Computed values

intermetallic La<sub>3</sub>Pt<sub>4</sub>Ga<sub>7</sub> (space group C2/m, #12); DFT-r2SCAN; number of electrons in occupied 4s states per Ga atom: 1.1; centre of gravity of the occupied Ga 4s states with respect to the Fermi energy: -6.42 eV; number of electrons in occupied 4p states per Ga atom: 2.0; centre of gravity of the occupied Ga 4p states with respect to the Fermi energy: -3.23 eV
intermetallic Sr<sub>3</sub>Al<sub>11</sub> (space group Immm, #71); DFT-r2SCAN; number of electrons in occupied 3p states per Al atom: 2.3; centre of gravity of the occupied Al 3p states with respect to the Fermi energy: -2.99 eV
Gd2Pd2Cd (space group P4/mbm); DFT-r2SCAN; number of electrons in occupied 4d states per Cd atom: 9.9; centre of gravity of the occupied Cd 4d states with respect to the Fermi energy: -8.87 eV
intermetallic Er<sub>3</sub>Pt<sub>2</sub>Ga<sub>9</sub> (space group Immm, #71); DFT-r2SCAN; number of electrons in occupied 4p states per Ga atom: 2.2; centre of gravity of the occupied Ga 4p states with respect to the Fermi energy: -3.81 eV
lanthanum ruthenium phosphide (LaRuP) (space group P2<sub>1</sub>3, #198); DFT-r2SCAN; number of electrons in occupied 5d states per La atom: 2.1; centre of gravity of the occupied La 5d states with respect to the Fermi energy: -2.23 eV; number of electrons in occupied 4f states per La atom: 0.2; centre of gravity of the occupied La 4f states with respect to the Fermi energy: -1.44 eV; number of electrons in occupied 4d states per Ru atom: 7.5; centre of gravity of the occupied Ru 4d states with respect to the Fermi energy: -2.09 eV
C<sub>20</sub>H<sub>40</sub>CoN<sub>4</sub>O<sub>12</sub> (space group P-1, #2); r²SCAN+rVV10; number of electrons in occupied 2p states per N atom: 2.9; occupied N 2p band center relative to the valence band maximum: -5.83 eV; number of electrons in occupied 1s states per H atom: 0.6; occupied H 1s band center relative to the valence band maximum: -6.97 eV; number of electrons in occupied 3d states per Co atom: 7.2; occupied Co 3d band center relative to the valence band maximum: -1.79 eV
bismuth vanadium oxide (Bi<sub>4</sub>V<sub>2</sub>O<sub>11</sub>) (space group P2<sub>1</sub>, #4); DFT-r2SCAN; number of electrons in occupied 2p states per O atom: 4.9; occupied O 2p band center relative to the valence band maximum: -2.39 eV
C<sub>24</sub>H<sub>12</sub>Br<sub>2</sub>O<sub>6</sub> (space group P-1, #2); r²SCAN+rVV10; number of electrons in occupied 4p states per Br atom: 5.0; occupied Br 4p band center relative to the valence band maximum: -3.14 eV
Cu<sub>2</sub>AsPO<sub>7</sub> (space group Cm, #8); r²SCAN+U; number of electrons in occupied 3d states per Cu atom: 9.2; occupied Cu 3d band center relative to the valence band maximum: -2.98 eV; number of electrons in occupied 4s states per As atom: 0.5; occupied As 4s band center relative to the valence band maximum: -9.27 eV; number of electrons in occupied 4p states per As atom: 1.2; occupied As 4p band center relative to the valence band maximum: -5.38 eV
Ba<sub>5</sub>Bi<sub>2</sub>OS (space group P4/mmm, #123); r²SCAN+rVV10; number of electrons in occupied 2p states per O atom: 5.3; occupied O 2p band center relative to the valence band maximum: -2.95 eV; number of electrons in occupied 3p states per S atom: 5.4; occupied S 3p band center relative to the valence band maximum: -2.49 eV
intermetallic HfMnCo<sub>4</sub> (space group F-43m, #216); DFT-r2SCAN; number of electrons in occupied 5d states per Hf atom: 3.3; centre of gravity of the occupied Hf 5d states with respect to the Fermi energy: -2.85 eV; number of electrons in occupied 3d states per Mn atom: 5.6; centre of gravity of the occupied Mn 3d states with respect to the Fermi energy: -2.78 eV; number of electrons in occupied 3d states per Co atom: 7.8; centre of gravity of the occupied Co 3d states with respect to the Fermi energy: -2.72 eV
trigonal RbK2GdNb2O8 (space group P-3m1, trigonal); DFT-r2SCAN; number of electrons in occupied 4p states per Rb atom: 6.0; occupied Rb 4p band center relative to the valence band maximum: -8.52 eV; number of electrons in occupied 3p states per K atom: 6.0; occupied K 3p band center relative to the valence band maximum: -11.59 eV; number of electrons in occupied 5d states per Gd atom: 1.2; occupied Gd 5d band center relative to the valence band maximum: -2.28 eV
TlRu(PO<sub>4</sub>)<sub>2</sub> (space group R-3, #148); DFT-r2SCAN; number of electrons in occupied 6s states per Tl atom: 2.0; occupied Tl 6s band center relative to the valence band maximum: -2.10 eV; number of electrons in occupied 6p states per Tl atom: 0.4; occupied Tl 6p band center relative to the valence band maximum: -2.88 eV; number of electrons in occupied 4d states per Ru atom: 5.6; occupied Ru 4d band center relative to the valence band maximum: -4.54 eV
Mg5Au4Ge (space group P4/mmm); DFT-r2SCAN; number of electrons in occupied 5d states per Au atom: 9.8; centre of gravity of the occupied Au 5d states with respect to the Fermi energy: -5.15 eV; number of electrons in occupied 4s states per Ge atom: 1.8; centre of gravity of the occupied Ge 4s states with respect to the Fermi energy: -8.18 eV; number of electrons in occupied 4p states per Ge atom: 3.5; centre of gravity of the occupied Ge 4p states with respect to the Fermi energy: -2.97 eV
ordered ScAs<sub>0.8</sub>P<sub>0.2</sub> (space group I4/m, #87); DFT-r2SCAN; number of electrons in occupied 3d states per Sc atom: 1.8; number of electrons in occupied 4s states per As atom: 1.6; centre of gravity of the occupied As 4s states with respect to the Fermi energy: -10.69 eV; number of electrons in occupied 4p states per As atom: 4.1; centre of gravity of the occupied As 4p states with respect to the Fermi energy: -2.60 eV; number of electrons in occupied 3p states per P atom: 4.1
strontium cerium thorium nitride (Sr<sub>3</sub>CeTh<sub>2</sub>N<sub>6</sub>) (space group C2/m, #12); DFT-r2SCAN; number of electrons in occupied 5f states per Th atom: 0.7; occupied Th 5f band center relative to the valence band maximum: -1.06 eV; number of electrons in occupied 2p states per N atom: 4.2; occupied N 2p band center relative to the valence band maximum: -1.27 eV
TiMn6Sn6 (space group P6/mmm); DFT-r2SCAN; number of electrons in occupied 5p states per Sn atom: 3.0; centre of gravity of the occupied Sn 5p states with respect to the Fermi energy: -3.32 eV
C<sub>14</sub>H<sub>28</sub>N<sub>2</sub>O<sub>6</sub> (space group P-1, #2); r²SCAN+rVV10; number of electrons in occupied 2p states per N atom: 3.6; occupied N 2p band center relative to the valence band maximum: -6.64 eV
barium nickel silicide (Ba<sub>2</sub>Ni<sub>2</sub>Si) (space group R-3m, #166); r²SCAN+rVV10; number of electrons in occupied 5p states per Ba atom: 6.0; centre of gravity of the occupied Ba 5p states with respect to the Fermi energy: -14.22 eV; number of electrons in occupied 3d states per Ni atom: 9.0; centre of gravity of the occupied Ni 3d states with respect to the Fermi energy: -2.02 eV; number of electrons in occupied 3p states per Si atom: 3.6; centre of gravity of the occupied Si 3p states with respect to the Fermi energy: -3.40 eV
dysprosium scandium sulfide (Dy<sub>3</sub>Sc<sub>2</sub>S<sub>7</sub>) (space group C2/m, #12); DFT-r2SCAN; number of electrons in occupied 5d states per Dy atom: 1.9; number of electrons in occupied 3d states per Sc atom: 1.7; number of electrons in occupied 3p states per S atom: 4.8; centre of gravity of the occupied S 3p states with respect to the Fermi energy: -4.39 eV
SrZrO3 (space group R-3); DFT-r2SCAN; number of electrons in occupied 4d states per Zr atom: 1.8; occupied Zr 4d band center relative to the valence band maximum: -2.37 eV; number of electrons in occupied 2p states per O atom: 5.1; occupied O 2p band center relative to the valence band maximum: -1.39 eV
intermetallic AgInSn (space group P1, #1); DFT-r2SCAN; number of electrons in occupied 4d states per Ag atom: 9.7; centre of gravity of the occupied Ag 4d states with respect to the Fermi energy: -5.47 eV; number of electrons in occupied 5s states per In atom: 1.4; centre of gravity of the occupied In 5s states with respect to the Fermi energy: -5.02 eV; number of electrons in occupied 5p states per In atom: 1.9; centre of gravity of the occupied In 5p states with respect to the Fermi energy: -3.58 eV
YCrNpO6 (space group P-31c); r²SCAN+U; number of electrons in occupied 5f states per Np atom: 3.5; occupied Np 5f band center relative to the valence band maximum: -2.17 eV; number of electrons in occupied 2p states per O atom: 4.7; occupied O 2p band center relative to the valence band maximum: -3.15 eV
intermetallic Ag<sub>6</sub>Zn<sub>3</sub>Ga<sub>2</sub> (space group P-1, #2); DFT-r2SCAN; number of electrons in occupied 4p states per Ga atom: 3.1; centre of gravity of the occupied Ga 4p states with respect to the Fermi energy: -3.44 eV